Simulation summary

Compound  Symmetry  System  Method  ΔH_f [eV/atom]  experiment
Ni3Al  I4/mmm  -  DFT (r2SCAN)  -0.37  Ni3Al (Pm-3m): formation enthalpy -153 kJ/mol (298 K, Knudsen effusion mass spectrometry)
Cu2B2S3  Cmcm  -  DFT (r2SCAN)  -0.13  -
trirutile LiV2F6  -  -  DFT (r2SCAN)  -3.23  -
NaCoGeO4  P-6  no spin  DFT (r2SCAN)  -1.67  -
SrNb3O6  P6322  -  DFT (r2SCAN)  -2.87  -
tungsten pentachloride (WCl5)  C2/c  -  r2SCAN+U+rVV10  -0.91  WCl5 (C2/m): formation enthalpy -515 kJ/mol (298 K)
Rb2PoBr6  C2/m  NSP calculation  r2SCAN+rVV10  -1.26  -
NiMnO(PO4)  C2/c  -  r2SCAN+U  -2.10  -
BaNi3Zn5  Cmcm  -  r2SCAN+rVV10  -0.13  -
V2CrSi  Ama2  -  DFT (r2SCAN)  -0.44  -
Na3VSe4  P-421c  -  DFT (PBE)  -0.91  -
YCmH3  Fd-3m  -  DFT (r2SCAN)  -0.62  -
SiF4  I-43m  -  rev-vdW-DF2  -3.19  -
PbSb2Te4  R-3m  -  r2SCAN+rVV10  -0.23  -
GdNiSi3  Cmmm  -  DFT (PBE)  -0.69  -
Ba2TiMoO6  Fm-3m  -  DFT (r2SCAN)  -3.02  -